DFT results

compound  case  functional  remark  segregation energy from the film's middle (negative if favorable) [eV per Sn]
a free-standing (101) film of 6 cation layers cut from tetragonal (P42/nmc) ZrO2  indexed on a 3.6 × 3.6 × 5.2 Å cell, bare, doped with 1 Sn for Zr per 45 Å² cell, dopants in the second cation layer  PBEsol on r²SCAN+rVV10 geometries  the same calculation in r2SCAN+rVV10 missed its lab check  -0.030